Calculated properties

compound  symmetry  system  theory  remark  result
monoclinic TbO2H  -  hole carriers  HSE06 hybrid DFT  -  Seebeck coefficient S at T = 600 K and doping concentration 1e+18 cm⁻³ 683 uV/K; Seebeck coefficient S at T = 600 K and doping concentration 1e+19 cm⁻³ 485 uV/K; Seebeck coefficient S at T = 600 K and doping concentration 1e+20 cm⁻³ 289 uV/K; Seebeck coefficient S at T = 600 K and doping concentration 1e+21 cm⁻³ 120 uV/K
TaNiB2  Pnma  holes  r2SCAN with spin–orbit coupling  The undoped crystal's own electrons and holes change the coefficient by 10 μV/K or more up to 10²¹ per cm³ at 300 K, up to 10²¹ at 600 K and up to 10²¹ at 900 K, and the second set's often at heavier doping and lower temperature too. Those values hang on the overlap, and on giving electrons and holes the same relaxation time. r2SCAN can close a real gap. HSE06 gives these bands no gap  Seebeck coefficient S at T = 600 K and doping concentration 1e+18 cm⁻³ 2 uV/K; Seebeck coefficient S at T = 600 K and doping concentration 1e+19 cm⁻³ 2 uV/K; Seebeck coefficient S at T = 600 K and doping concentration 1e+20 cm⁻³ 2 uV/K; Seebeck coefficient S at T = 600 K and doping concentration 1e+21 cm⁻³ 5 uV/K
RbNdSe2  R-3m  holes  HSE06 hybrid DFT  -  Seebeck coefficient S at T = 600 K and doping concentration 1e+18 cm⁻³ 635 uV/K; Seebeck coefficient S at T = 600 K and doping concentration 1e+19 cm⁻³ 437 uV/K; Seebeck coefficient S at T = 600 K and doping concentration 1e+20 cm⁻³ 245 uV/K; Seebeck coefficient S at T = 600 K and doping concentration 1e+21 cm⁻³ 95 uV/K
cubic Na2S  -  electrons as charge carriers  r2SCAN with spin–orbit coupling  -  Seebeck coefficient S at T = 600 K and doping concentration 1e+18 cm⁻³ -435 uV/K; Seebeck coefficient S at T = 600 K and doping concentration 1e+19 cm⁻³ -243 uV/K; Seebeck coefficient S at T = 600 K and doping concentration 1e+20 cm⁻³ -87 uV/K
SnZnTeO6  P321  electrons as charge carriers  r2SCAN with spin–orbit coupling  -  Seebeck coefficient S at T = 600 K and doping concentration 1e+18 cm⁻³ -414 uV/K; Seebeck coefficient S at T = 600 K and doping concentration 1e+19 cm⁻³ -223 uV/K; Seebeck coefficient S at T = 600 K and doping concentration 1e+20 cm⁻³ -76 uV/K
Pb2As3O6Br  P21/m  hole carriers  HSE06 with spin–orbit coupling  -  Seebeck coefficient S at T = 600 K and doping concentration 1e+18 cm⁻³ 717 uV/K; Seebeck coefficient S at T = 600 K and doping concentration 1e+19 cm⁻³ 519 uV/K; Seebeck coefficient S at T = 600 K and doping concentration 1e+20 cm⁻³ 322 uV/K; Seebeck coefficient S at T = 600 K and doping concentration 1e+21 cm⁻³ 140 uV/K
GaH2P3O10·2H2O  P2/c  hole carriers  HSE06 with spin–orbit coupling  The holes are so heavy that they may hop rather than move in bands, which the calculation assumes  Seebeck coefficient S at T = 600 K and doping concentration 1e+18 cm⁻³ 749 uV/K; Seebeck coefficient S at T = 600 K and doping concentration 1e+19 cm⁻³ 550 uV/K; Seebeck coefficient S at T = 600 K and doping concentration 1e+20 cm⁻³ 352 uV/K; Seebeck coefficient S at T = 600 K and doping concentration 1e+21 cm⁻³ 152 uV/K
Mg6ZrS8  Fm-3m  holes  r2SCAN with spin–orbit coupling  -  Seebeck coefficient S at T = 600 K and doping concentration 1e+18 cm⁻³ 734 uV/K; Seebeck coefficient S at T = 600 K and doping concentration 1e+19 cm⁻³ 535 uV/K; Seebeck coefficient S at T = 600 K and doping concentration 1e+20 cm⁻³ 339 uV/K; Seebeck coefficient S at T = 600 K and doping concentration 1e+21 cm⁻³ 156 uV/K
Ti3MgLa2Sr2O12  P1  electrons as charge carriers  r2SCAN with spin–orbit coupling  -  Seebeck coefficient S at T = 600 K and doping concentration 1e+18 cm⁻³ -625 uV/K; Seebeck coefficient S at T = 600 K and doping concentration 1e+19 cm⁻³ -427 uV/K; Seebeck coefficient S at T = 600 K and doping concentration 1e+20 cm⁻³ -229 uV/K; Seebeck coefficient S at T = 600 K and doping concentration 1e+21 cm⁻³ -53 uV/K
Ba4KSb3O  I4/mcm  electrons as charge carriers  HSE06 with spin–orbit coupling  -  Seebeck coefficient S at T = 600 K and doping concentration 1e+18 cm⁻³ -737 uV/K; Seebeck coefficient S at T = 600 K and doping concentration 1e+19 cm⁻³ -538 uV/K; Seebeck coefficient S at T = 600 K and doping concentration 1e+20 cm⁻³ -339 uV/K; Seebeck coefficient S at T = 600 K and doping concentration 1e+21 cm⁻³ -131 uV/K
Sm2O2CN2  P-3m1  electrons as charge carriers  HSE06 hybrid DFT  -  Seebeck coefficient S at T = 600 K and doping concentration 1e+18 cm⁻³ -596 uV/K; Seebeck coefficient S at T = 600 K and doping concentration 1e+19 cm⁻³ -400 uV/K; Seebeck coefficient S at T = 600 K and doping concentration 1e+20 cm⁻³ -224 uV/K; Seebeck coefficient S at T = 600 K and doping concentration 1e+21 cm⁻³ -109 uV/K
BeZnS2  Pmc21  hole carriers  HSE06 with spin–orbit coupling  -  Seebeck coefficient S at T = 600 K and doping concentration 1e+18 cm⁻³ 583 uV/K; Seebeck coefficient S at T = 600 K and doping concentration 1e+19 cm⁻³ 386 uV/K; Seebeck coefficient S at T = 600 K and doping concentration 1e+20 cm⁻³ 204 uV/K; Seebeck coefficient S at T = 600 K and doping concentration 1e+21 cm⁻³ 94 uV/K
Rb2S3  Cmc21  hole carriers  r2SCAN with spin–orbit coupling  -  Seebeck coefficient S at T = 600 K and doping concentration 1e+18 cm⁻³ 753 uV/K; Seebeck coefficient S at T = 600 K and doping concentration 1e+19 cm⁻³ 554 uV/K; Seebeck coefficient S at T = 600 K and doping concentration 1e+20 cm⁻³ 356 uV/K; Seebeck coefficient S at T = 600 K and doping concentration 1e+21 cm⁻³ 157 uV/K
Si2BAs  I-42d  electrons  r2SCAN with spin–orbit coupling  The undoped crystal's own electrons and holes change the coefficient by 10 μV/K or more up to 10¹⁸ per cm³ at 300 K, up to 10¹⁹ at 600 K and up to 10²⁰ at 900 K, and the second set's often at heavier doping and lower temperature too. Those values hang on the gap, and on giving electrons and holes the same relaxation time. r2SCAN usually makes a gap too narrow. HSE06 gives these bands a gap of 0.58 eV  Seebeck coefficient S at T = 600 K and doping concentration 1e+18 cm⁻³ -64 uV/K; Seebeck coefficient S at T = 600 K and doping concentration 1e+19 cm⁻³ -242 uV/K; Seebeck coefficient S at T = 600 K and doping concentration 1e+20 cm⁻³ -166 uV/K; Seebeck coefficient S at T = 600 K and doping concentration 1e+21 cm⁻³ -43 uV/K
C6H6CaCl2N2O  Pc  electrons as charge carriers  r2SCAN with spin–orbit coupling  -  Seebeck coefficient S at T = 600 K and doping concentration 1e+18 cm⁻³ -691 uV/K; Seebeck coefficient S at T = 600 K and doping concentration 1e+19 cm⁻³ -492 uV/K; Seebeck coefficient S at T = 600 K and doping concentration 1e+20 cm⁻³ -295 uV/K; Seebeck coefficient S at T = 600 K and doping concentration 1e+21 cm⁻³ -105 uV/K
ZnGaON  Pca21  electrons  HSE06 with spin–orbit coupling  -  Seebeck coefficient S at T = 600 K and doping concentration 1e+18 cm⁻³ -391 uV/K; Seebeck coefficient S at T = 600 K and doping concentration 1e+19 cm⁻³ -202 uV/K; Seebeck coefficient S at T = 600 K and doping concentration 1e+20 cm⁻³ -65 uV/K
InHf2C MAX phase  -  electrons as charge carriers  r2SCAN with spin–orbit coupling  The undoped crystal's own electrons and holes change the coefficient by 10 μV/K or more up to 10²¹ per cm³ at 300 K, up to 10²¹ at 600 K and up to 10²¹ at 900 K, and the second set's often at heavier doping and lower temperature too. Those values, of which some even have their sign reversed, hang on the overlap, and on giving electrons and holes the same relaxation time. r2SCAN can close a real gap  Seebeck coefficient S at T = 600 K and doping concentration 1e+18 cm⁻³ 4 uV/K; Seebeck coefficient S at T = 600 K and doping concentration 1e+19 cm⁻³ 4 uV/K; Seebeck coefficient S at T = 600 K and doping concentration 1e+20 cm⁻³ 4 uV/K; Seebeck coefficient S at T = 600 K and doping concentration 1e+21 cm⁻³ 4 uV/K
ordered Sr0.5Ca1.5Si  Pmc21  hole carriers  HSE06 with spin–orbit coupling  -  Seebeck coefficient S at T = 600 K and doping concentration 1e+18 cm⁻³ 581 uV/K; Seebeck coefficient S at T = 600 K and doping concentration 1e+19 cm⁻³ 385 uV/K; Seebeck coefficient S at T = 600 K and doping concentration 1e+20 cm⁻³ 199 uV/K; Seebeck coefficient S at T = 600 K and doping concentration 1e+21 cm⁻³ 73 uV/K
orthorhombic NaClO4  Cmcm  hole carriers  HSE06 with spin–orbit coupling  The holes are so heavy that they may hop rather than move in bands, which the calculation assumes  Seebeck coefficient S at T = 600 K and doping concentration 1e+18 cm⁻³ 867 uV/K; Seebeck coefficient S at T = 600 K and doping concentration 1e+19 cm⁻³ 669 uV/K; Seebeck coefficient S at T = 600 K and doping concentration 1e+20 cm⁻³ 470 uV/K; Seebeck coefficient S at T = 600 K and doping concentration 1e+21 cm⁻³ 273 uV/K
AlGaCa2O5  Ima2  electrons as charge carriers  HSE06 with spin–orbit coupling  -  Seebeck coefficient S at T = 600 K and doping concentration 1e+18 cm⁻³ -480 uV/K; Seebeck coefficient S at T = 600 K and doping concentration 1e+19 cm⁻³ -285 uV/K; Seebeck coefficient S at T = 600 K and doping concentration 1e+20 cm⁻³ -115 uV/K
alpha-MoSi2  I4/mmm  hole carriers  HSE06 with spin–orbit coupling  -  Seebeck coefficient S at T = 600 K and doping concentration 1e+18 cm⁻³ 4 uV/K; Seebeck coefficient S at T = 600 K and doping concentration 1e+19 cm⁻³ 4 uV/K; Seebeck coefficient S at T = 600 K and doping concentration 1e+20 cm⁻³ 4 uV/K; Seebeck coefficient S at T = 600 K and doping concentration 1e+21 cm⁻³ 7 uV/K
Al10PtBa3O20  C2/m  electrons as charge carriers  HSE06 with spin–orbit coupling  The electrons are so heavy that they may hop rather than move in bands, which the calculation assumes  Seebeck coefficient S at T = 600 K and doping concentration 1e+18 cm⁻³ -762 uV/K; Seebeck coefficient S at T = 600 K and doping concentration 1e+19 cm⁻³ -563 uV/K; Seebeck coefficient S at T = 600 K and doping concentration 1e+20 cm⁻³ -364 uV/K; Seebeck coefficient S at T = 600 K and doping concentration 1e+21 cm⁻³ -160 uV/K
Ba(BF4)2  C2/m  electrons  r2SCAN with spin–orbit coupling  -  Seebeck coefficient S at T = 600 K and doping concentration 1e+18 cm⁻³ -600 uV/K; Seebeck coefficient S at T = 600 K and doping concentration 1e+19 cm⁻³ -403 uV/K; Seebeck coefficient S at T = 600 K and doping concentration 1e+20 cm⁻³ -216 uV/K; Seebeck coefficient S at T = 600 K and doping concentration 1e+21 cm⁻³ -87 uV/K
Al3BC  P63/mmc  electrons as charge carriers  r2SCAN with spin–orbit coupling  The undoped crystal's own electrons and holes change the coefficient by 10 μV/K or more up to 10¹⁹ per cm³ at 900 K, and the second set's often at heavier doping and lower temperature too. Those values hang on the gap, and on giving electrons and holes the same relaxation time. r2SCAN usually makes a gap too narrow. HSE06 gives these bands a gap of 0.99 eV  Seebeck coefficient S at T = 600 K and doping concentration 1e+18 cm⁻³ -531 uV/K; Seebeck coefficient S at T = 600 K and doping concentration 1e+19 cm⁻³ -340 uV/K; Seebeck coefficient S at T = 600 K and doping concentration 1e+20 cm⁻³ -160 uV/K; Seebeck coefficient S at T = 600 K and doping concentration 1e+21 cm⁻³ -60 uV/K